DFT results

Li2 Nb1 O6 Ta1 (space group R3, No. 146), [11-20]–[0001] shear strain: +2.25% by HSE06 → calculated E_gap 4.9 eV
diantimony tritelluride (space group R-3m, No. 166) by HSEsol (remark: doubtful: the step to a band edge, which was taken from another method's bands, may not hold here) → calculated E_gap 0.0 eV [measured: band gap = 0.3 eV (300 K)]
Ce1 Ga2 Sb1 Ti2 (space group P4mm, No. 99), 2 GPa by PBEsol → calculated E_gap 0.0 eV
C9 Si3 Sn4 (space group P3m1, No. 156), 4 GPa by rVV10 → calculated E_gap 0.0 eV
Al1 Ga1 N2 (space group R-3m, No. 166) by GLLB-SC → calculated E_gap 4.3 eV
Cd4 S3 Se3 Zn2 (space group P-3m1, No. 164) by RPBE → calculated E_gap 0.0 eV
Ge3 N8 Si3 (space group R3, No. 146), +0.8% biaxial strain parallel to (0001) by PBEsol → calculated E_gap 3.0 eV
CuGa5Te8 (space group P-42m) by PBE+D3(BJ) → calculated E_gap 0.3 eV
ScPb2SbO6 (space group P4/mmm), at 8 GPa by r2SCANh → calculated E_gap 3.4 eV
Al5 Co2 Ru3 (space group P2/m, No. 10), +1.5% uniaxial deformation along [100], cell otherwise fixed by revPBE → calculated E_gap 0.0 eV
Hf2 N2 O1 (space group Cm, No. 8), [010]–[100] shear strain: +2.25% by PBEsol → calculated E_gap 1.8 eV
Ag2 Cu1 Li1 Lu4 S8 (space group Cm, No. 8), -1.5% biaxial strain parallel to (001) by PBEsol+D3(BJ) → calculated E_gap 1.7 eV
Al2 Mg1 O6 Si1 (space group P-3m1, No. 164), +3% biaxial strain parallel to (0001) by GW (G0W0 from PBEsol) → calculated E_gap 3.0 eV
Li2MnCoAs2 (space group P-4m2), -0.8% uniaxial strain along [100] by PBE (remark: doubtful) → calculated E_gap 0.0 eV
CsNaMnH6 (space group F-43m) by HSE06 (remark: doubtful: the step to a band edge, which was taken from another method's bands, may not hold here) → calculated E_gap 4.4 eV
trigonal elemental selenium (space group P3_221, No. 154) by LDA → calculated E_gap 0.2 eV [measured: band gap = 1.8 eV (298 K)]